First-principles data

Formula, Space group, Theory, Result
C26H20N6O12, P-1, r2SCAN+rVV10, electron effective mass m* along a direction tilted 6° from the reciprocal axis b* 6.0 m_0; electron effective mass along a direction 4° from [100] 50 m_0
C₁₂H₂₅NO₁₃, "P1, No. 1", r2SCAN+rVV10, effective mass of electrons at an angle of 9° to the crystallographic b axis 29 m_0
K₄Mo₅O₁₅(SeO₃)₂·2H₂O, "C2, No. 5", DFT (r2SCAN), effective mass of conduction electrons along a direction inclined 19° to the reciprocal lattice vector a* 28 m_0; electron mass 19° off the c-axis 44 m_0
PbSb2O6-type strontium metaantimonate, "P-31m, No. 162", DFT (r2SCAN), in-plane (ab) electron effective mass 0.38 m_0; electron mass parallel to the c-axis 0.57 m_0
MnLi₂H₅, "Pmn2₁, No. 31", DFT (r2SCAN), conduction-band effective mass along a 1.4 m_0; electron mass parallel to the c-axis 4.3 m_0; electron effective mass along b 7.9 m_0
CsK2TlI4, P2/m, r2SCAN+rVV10, electron effective mass along b 0.40 m_0; electron mass 6° off the c-axis 0.57 m_0; effective mass of conduction electrons along a direction inclined 6° to the reciprocal lattice vector a* 1.9 m_0
K6Be4O(CO3)6, R-3, DFT (r2SCAN), in-plane (ab) electron effective mass 0.84 m_0; electron mass parallel to the c-axis 0.76 m_0
weberite-type CrNiAg₂F₇, "Imma, No. 74", r2SCAN+U, conduction-band effective mass along a 0.82 m_0; electron effective mass along b 30 m_0